CaVAsO6 in Cm by rev-vdW-DF2 → calculated energy band gap 2.2 eV
YTaO4 (yttrium tantalum oxide) in Pmn2_1 by r2SCAN meta-GGA (remark: doubtful) → hole conductivity effective mass (directional harmonic mean) 4.705 mₑ